N vacancy near the interface of a Si3N4 layer on the polar faces of GaN, 0.8 Å into the GaN from interface 2, the N face, (000-1), of GaN against Si3N4, total charge +1, reaction: the N vacancy + H2 → 2 H on its cations
functional: hybrid DFT (HSE06)
remark: one path at one site in one model; the H2 is bound to the site; not checked against measurements
forward reaction barrier: 0.04 eV
reverse barrier: 1.35 eV
energy change of the reaction (products minus reactants): -1.31 eV

a C dangling bond (backed by three Si) near the interface of SiO2 on the polar faces of 4H-SiC (model 4), 0.8 Å into the 4H-SiC from interface 2, the C face, (000-1), of 4H-SiC against SiO2, total charge 0, reaction: C• + H2 → C-H + H
functional: DFT (r2SCAN)
remark: one path at one site in one model; the same calculation in HSE06 missed its lab check
forward reaction barrier: 0.12 eV

oxygen vacancy near the interface of a HfO2/SiO2 bilayer on (001)-oriented Si0.75Ge0.25 strained to the lattice parameter of Si, 0.3 Å into the Si0.75Ge0.25 from interface 1, the upper (001) face of Si0.75Ge0.25 against SiO2, total charge 0, reaction: Si-Si + NH3 → Si-NH2 + H-Si
functional: DFT (r2SCAN)
remark: one path at one site in one model; not checked against measurements
forward reaction barrier: 3.75 eV
reverse barrier: 1.35 eV
energy change of the reaction (products minus reactants): 2.40 eV

O monovacancy near the interface of Al2O3-capped, As-terminated In0.5Ga0.5As(001), 1.8 Å into the amorphous Al2O3 from interface 1, the upper As-terminated (001) face of In0.5Ga0.5As against Al2O3, total charge +1, reaction: H in the O vacancy → the vacancy + H on a nearby anion
functional: DFT (r2SCAN)
remark: one path at one site in one model; an end point may not be fully relaxed; more than one step, with one saddle converged; not checked against measurements
forward reaction barrier: 1.24 eV